First-principles data

amorphous InGaZnO4, O atom (bonded to 1 Ga and 2 Zn; 2.97 Å from the defect) at interstitial H (charge +1; as a hydroxyl; nearest metals Ga at 2.4 Å, In at 2.6 Å, Ga at 2.8 Å, Ga at 2.9 Å and Zn at 3.0 Å) by LAK on r²SCAN geometries (remark: such values missed their lab check; a learned potential made the glass; includes a lasting rearrangement of the glass) -> quadrupole coupling C_Q of ¹⁷O 4.68 MHz